{"compound": "orthorhombic TaIrSi", "space_group": "Pnma", "method": "the RPA on a reaction (on r2SCAN's orbitals)", "energy given off on taking up N2 by the RPA [eV per molecule]": 2.99}